Simulation summary

DFT-HSE06 gives TlMnF3 (Pm-3m) (-1% uniaxial strain along [001]) a max. atomic spin moment m_s of 4.618 μB. In the lab, unstrained TlMnF3 (cubic perovskite, Pm-3m) shows an ordered moment of 4.9 μB (for Mn, 4.2 K, neutron diffraction).
mBJ predicts that rhombohedral lanthanum chromite (+3% (101̄0) biaxial strain) has a max. atomic spin moment m_s of 2.647 μB. Measurements on unstrained LaCrO3 (perovskite, Pnma) find an ordered moment of 2.8 μB (for Cr).
HSE06+D3(BJ) predicts that MnPdO₄ (C2/m) has a max. atomic spin moment m_s of 3.064 μB.
DFT-PBEsol gives MgMnW₂O₈ (P2) (magnetic ordering: 120° spiral) a max. atomic spin moment m_s of 3.852 μB and an E − E(FM start) of -22.66 meV per Mn atom.
PBEsol+SOC gives Sr₂UCoO₆ (Fm3̄m) (remark: doubtful) a max. atomic spin moment m_s of 0.652 μB and a largest magnitude of the atomic orbital moment μ_L of 0.255 μB.
PBEsol+SOC predicts that Co₂CrGaO₆ (R3) has a max. atomic spin moment m_s of 2.534 μB and a largest magnitude of the atomic orbital moment μ_L of 0.028 μB.
LDA+U predicts that Mg₇MnO₈ (P4/mmm) (ε_[110] = +1%, uniaxial) has a max. atomic spin moment m_s of 4.134 μB.
DFT-r2SCAN predicts that CaFeOTe (P2₁/m) ((001) in-plane biaxial strain of +2%, no out-of-plane cell relaxation) has a max. atomic spin moment m_s of 3.423 μB, an elastic strain energy of 6.071 meV atom⁻¹ and an average of the two in-plane principal stresses (tension taken as positive) of 2.379 GPa.
LDA+U gives PbMnWO₆ (P312) (moments alternating up-down-up-down) a max. atomic spin moment m_s of 2.665 μB and an E − E(FM start) of 0.627 meV per Mn atom.
DFT-HSE06 predicts that Na₂MnTeO₆ (R3) (collinear AFM, moments changing sign from one (0001) plane to the next) has a max. atomic spin moment m_s of 2.960 μB.
DFT-HSE06 predicts that W3FeS4 (P-1) has a max. atomic spin moment m_s of 3.511 μB.
HISS predicts that HfTiV₂Se₂Te₆ (P1) (using the HfTiZr₂Se₂Te₆ cell parameters) has a max. atomic spin moment m_s of 2.003 μB.
DFT-r2SCAN gives copper titanate (P1̄) a max. atomic spin moment m_s of 0.633 μB.
r²SCAN0 predicts that LiRuO₃ (P2₁/c) (remark: doubtful) has a max. atomic spin moment m_s of 0.622 μB.
DFT-HSE06 gives Hf₂TaTiO₈ (C222) a max. atomic spin moment m_s of 0.868 μB.
DFT-r2SCAN gives FeZn₆ (Fm3̄m) (+1% (111) biaxial strain) (remark: doubtful) a max. atomic spin moment m_s of 2.145 μB.
LDA+U predicts that MnIn₂S₂Se₂ (C2) (magnetic ordering: 120° spiral) has a max. atomic spin moment m_s of 4.211 μB and an E − E(FM start) of -4.096 meV per Mn atom.
PBEsol+U+SOC gives Y₂CoCrO₆ (R3̄) (using the La₂CoCrO₆ cell parameters) a max. atomic spin moment m_s of 2.641 μB and a largest magnitude of the atomic orbital moment μ_L of 0.025 μB.
DFT-HSE06 predicts that fergusonite gadolinium niobate (+2% (001) biaxial strain) has a max. atomic spin moment m_s of 6.946 μB.
r²SCAN-L gives Zr2Ti2CrN5 (Cm) (spins parallel) a max. atomic spin moment m_s of 2.318 μB.
HSE12s predicts that AgCrP2S6 (P2/c) (+1.2% uniaxial strain along [001]) (remark: not the ground state) has a max. atomic spin moment m_s of 3.131 μB.
DFT (LDA) predicts that Zn4MnSe4Te (I-4) has a max. atomic spin moment m_s of 4.107 μB, a magnetocrystalline anisotropy energy (positive for an easy axis) of 0.001 meV atom⁻¹, an E_MCA/V (easy axis positive) of 0.007 MJ/m³ and an element-resolved orbital moment for the most magnetic element of 0.023 μB.
DFT (LDA) predicts that RuIr₃Co₄ (C2/m) (magnetic ordering: 120° spiral) has a max. atomic spin moment m_s of 0.014 μB.
DFT-HSE06 predicts that BaMoSe3 (P63/mmc) has a max. atomic spin moment m_s of 1.527 μB.